Computed values

Calculations on AgNaIn2Te4 (I-42m) with PET-OMat-S+D3(BJ) (machine-learned potential) yield a minimum optical phonon frequency ω_min at the Γ point (imaginary modes negative) of 25.29 1/cm.

With PET-OMAD-S (machine-learned potential), we obtain for Hf3NiC (Cmcm) a minimum optical phonon frequency ω_min at the Γ point (imaginary modes negative) of 75.78 1/cm.

Calculations on SiGe (P-6m2) (+0.75% biaxial strain parallel to (10-10)) with GFN1-xTB (tight binding) yield a minimum optical phonon frequency ω_min at the Γ point (imaginary modes negative) of 50.75 1/cm.

With rVV10, we obtain for carbon diselenide (P42/mnm) (at 3 GPa) a minimum optical phonon frequency ω_min at the Γ point (imaginary modes negative) of 55.72 1/cm.

Calculations on Ca3Ta2O3Se4 (P63) with SevenNet-l3i5 (machine-learned potential) yield a minimum optical phonon frequency ω_min at the Γ point (imaginary modes negative) of -29.48 1/cm.

With SevenNet-l3i5 (machine-learned potential), we obtain for BaCaHf2O6 (Fm-3m) a minimum optical phonon frequency ω_min at the Γ point (imaginary modes negative) of -165.7 1/cm.

With PET-OMAD-S+D3(BJ) (machine-learned potential), we obtain for InGa2Te3 (C2/m) a minimum optical phonon frequency ω_min at the Γ point (imaginary modes negative) of 31.76 1/cm.

Calculations on La5Ga4 (C2/m) with PBEsol yield a minimum optical phonon frequency ω_min at the Γ point (imaginary modes negative) of -36.07 1/cm.

With PET-MAD-S 1.6 (machine-learned potential), we obtain for Pb3SSe2 (P-3m1) a minimum optical phonon frequency ω_min at the Γ point (imaginary modes negative) of 39.78 1/cm.

Calculations on Fe4Co2PtNi3 (Amm2) with PET-OMat-S (machine-learned potential) yield a minimum optical phonon frequency ω_min at the Γ point (imaginary modes negative) of 100.6 1/cm.

With PET-OMat-S (machine-learned potential), we obtain for BaLa2Ir (R-3m) a minimum optical phonon frequency ω_min at the Γ point (imaginary modes negative) of 24.08 1/cm.

Calculations on RbMnS2 (I-4m2) with LDA (remark: not the ground state; doubtful) yield a minimum optical phonon frequency ω_min at the Γ point (imaginary modes negative) of 95.13 1/cm.